Calculated properties

fluorite calcium difluoride, point defect Na(Ca), M_tot = 2 μ_B at q = +1, M_tot = 1 μ_B at q = 0 by HISS (remark: this method missed its lab check) → transition level above valence band (+1/0) 1.20 eV, transition level below conduction band (+1/0) 9.40 eV
wurtzite gallium(III) nitride (P63mc), V(Ga)-P(N) pair, M_tot = 0 μ_B at q = -1, M_tot = 1 μ_B at q = -2 by HSE06 (remark: the same atoms are lower as another defect) → transition level above valence band (-1/-2) 2.40 eV, transition level below conduction band (-1/-2) 0.81 eV
single-atom F adsorbate on the S face of unsupported Janus 2H WSSe monolayer by r²SCAN+rVV10 (remark: such values missed their lab check) → transition level above valence band (+1/0) 0.52 eV, transition level below conduction band (+1/0) 1.33 eV, transition level relative to the vacuum level (+1/0) -5.14 eV, transition level above valence band (0/-1) 1.14 eV, transition level below conduction band (0/-1) 0.71 eV, transition level relative to the vacuum level (0/-1) -4.53 eV
Al_Sn in free-standing monolayer SnO by HSE06 (remark: such values missed their lab check) → transition level above valence band (+1/0) 2.61 eV, transition level below conduction band (+1/0) 1.38 eV, transition level relative to the vacuum level (+1/0) -3.49 eV
elemental silicon-I, O(i)-Te(Si) pair, M_tot = 1 μ_B at q = +1, M_tot = 0 μ_B at q = 0 by r2SCAN (remark: depends on the cell's size; this method missed its lab check) → transition level above valence band (+1/0) 0.69 eV, transition level below conduction band (+1/0) 0.08 eV
wurtzite beryllia (P63mc), point defect Se(O) by r²SCAN with HSE06 band edges (remark: the carriers may be the host's own; the host's gap may be too narrow; the carriers probably lie mostly on the host's atoms) → transition level above valence band (0/-2) 8.96 eV, transition level below conduction band (0/-2) 0.61 eV
an extra Rh atom in amorphous silicon oxycarbide with 9% C and no H, mean over cells' lowest sites by r²SCAN+rVV10 on r²SCAN geometries (remark: not checked against measurements; the glass is a bond-switching model; inside a band) → transition level above valence band (+3/+2) -0.52 eV
rutile (titania), point defect Ir(Ti), M_tot = 2 μ_B at q = +1, M_tot = 1 μ_B at q = 0 by HISS (remark: depends on the cell's size; this method missed its lab check) → transition level above valence band (+1/0) 1.87 eV, transition level below conduction band (+1/0) 2.29 eV